Computed values

Task: estimate the TASK result for an O vacancy with 2 neighboring O replaced by 2 N, near the a-HfO2/a-In2O3 interface (1.0 Å into the a-HfO2 from interface 1) (remark: one site in one model; a metastable level in HSE06; involves a charge at which two N have bonded as N2 or its anion; a nearby site is lower; a lower state of another sort isn't counted; the defect moves or rebonds away from this site; includes a wider rearrangement of the stack; the same calculation in HSE06 missed its lab check).
Answer: transition level above valence band of amorphous In2O3 (+4/+3) 0.91 eV